Calculated properties

* MgZr5Zn4 (space group #123): DFT-HSE06 theoretical energy band gap 0.0 eV
* ZnSiO3 (space group Pnc2), (010) surface, 3.6 Å film: r2SCAN+D3(BJ)-ATM theoretical energy band gap 2.9 eV
* Pd3Au4Cu(010) surface (space group #12), 6.0 Å film: DFT-HSE06 theoretical energy band gap 0.0 eV
* Y6P2Sb3As (space group #8): DFT-HSE06 theoretical energy band gap 0.0 eV
* La4Ni6Pt2SiGe7 (space group #121): DFT-HSE06 theoretical energy band gap 0.0 eV
* Ba2CaCu2ZnO6(101) surface (space group #123), 11.0 Å film: WC theoretical energy band gap 0.0 eV
* Mn3Ge (space group #166): DFT-r2SCAN theoretical energy band gap 0.0 eV [expt.: Mn3Ge (phase not stated): band gap = 0 eV (a metal, no gap)]
* Y3NpH8 (space group #221): r2SCAN+SOC (remark: not the ground state) theoretical energy band gap 0.0 eV
* NaCrF6 (space group Fm-3m), (001) surface, 4.1 Å film: DFT-HSE06 theoretical energy band gap 3.0 eV
* Y5CS5 (space group C2/m), (100) surface, 17.2 Å film: HSE12 theoretical energy band gap 0.0 eV
* Zr2Ni3Sn2(11-20) surface (space group #160), 10.9 Å film: DFT-HSE06 theoretical energy band gap 0.0 eV
* Pt2Se3Te (space group P2/m): DFT-HSE06 theoretical energy band gap 0.0 eV
* TiNb2Ge (space group #63): HSE12s theoretical energy band gap 0.0 eV
* BiBr3 (bismuth(III) bromide) (space group #14), sheet, 1 layer: rev-vdW-DF2 theoretical energy band gap 2.9 eV
* Zr2AuAg (space group P4/mmm), (110) surface, 6.5 Å film: DFT-PBEsol theoretical energy band gap 0.0 eV
* Ag2GeS2Se(110) surface (space group #36), 6.0 Å film: HSE12s theoretical energy band gap 2.8 eV
* ScIrSn (space group #189): DFT-HSE06 theoretical energy band gap 0.0 eV
* Cs2MnF2Cl4(100) surface (space group #139), 10.3 Å film: HISS theoretical energy band gap 2.1 eV
* RuZnCd5 (space group #71): DFT-PBEsol theoretical energy band gap 0.0 eV
* FePt2Ga(100) surface (space group #139), 5.8 Å film: DFT-HSE06 theoretical energy band gap 0.0 eV
* CdCN2 (space group C2/m): DFT-HSE06 theoretical energy band gap 3.6 eV
* HfAuCuZn (space group #216): DFT-r2SCAN theoretical energy band gap 0.0 eV
* CaNiIn2, (001) film, about 8 Å thick, with Cd for the outermost In: DFT-HSE06 theoretical energy band gap 0.0 eV
* Sr2CuPAs (space group #36): DFT-PBEsol theoretical energy band gap 0.0 eV
* SrRh2As2(001) surface (space group #14), 4.2 Å film: DFT-HSE06 theoretical energy band gap 0.0 eV
* ScNbSi(100) surface (space group #129), 5.8 Å film: MVS theoretical energy band gap 0.0 eV
* CsRb3Mg4P4 (space group #107): TPSS theoretical energy band gap 1.8 eV
* Cs2SrPb2Se4 (space group C2/m): DFT-HSE06 theoretical energy band gap 1.7 eV
* NbReS2Te2 (space group Imm2): DFT-r2SCAN theoretical energy band gap 0.0 eV
* La2Ir(10-10) surface (space group #164), 3.6 Å film: rev-vdW-DF2 theoretical energy band gap 0.0 eV
* Ge3SSeTe (space group Cm): DFT-HSE06 theoretical energy band gap 0.6 eV
* Au2In, (101) film, about 9 Å thick: DFT-HSE06 theoretical energy band gap 0.0 eV